Simulation summary

We ran AM05 on monoclinic Hf3PbO7 (space group P21/m, No. 11) (remark: doubtful: it includes the strain energy of another functional's geometry) and found that its enthalpy of formation is -3.11 eV atom⁻¹.
We ran SevenNet-0 (machine-learned potential) on orthorhombic Zn2MoTiZr2 (space group Cmmm, No. 65) and found that its enthalpy of formation is -0.27 eV atom⁻¹.
We ran HSE06 on rhombohedral Al9Pd5Ag (space group R3, No. 146) and found that its enthalpy of formation is -0.78 eV atom⁻¹.
When orthorhombic InZnNO (space group Pmc21, No. 26) is calculated with r2SCAN, the enthalpy of formation is -0.84 eV atom⁻¹.